At the rigid-ion Morse (force field) level, cobalt chromite (CoCr2O4) [F-43m, No. 216] (-2.25% (111) biaxial strain) shows a strain-induced change in total energy of 11.56 meV atom⁻¹ and a mean in-plane stress (negative in compression) of -8.060 GPa.

According to PET-OMat-S (machine-learned potential), NiCu3Al4 intermetallic [Pmmm, No. 47] (+2.4% [100] uniaxial strain) has a strain-induced change in total energy of 0.471 meV atom⁻¹ and a σ_uniaxial (tensile > 0) of 0.470 GPa.

At the SevenNet-l3i5 (machine-learned potential) level, titanium indium oxide (TiIn3O6) [R3, No. 146] (+3.6% [11-20] uniaxial strain) shows a strain-induced change in total energy of 7.114 meV atom⁻¹ and a σ_uniaxial (tensile > 0) of 5.065 GPa.

At the PBE+D3(BJ) level, In3GaSe4 [P3m1] (+2% biaxial strain in the (0001) plane, other dimensions held) shows a strain-induced change in total energy of 5.273 meV atom⁻¹ and a mean in-plane stress (negative in compression) of 1.638 GPa.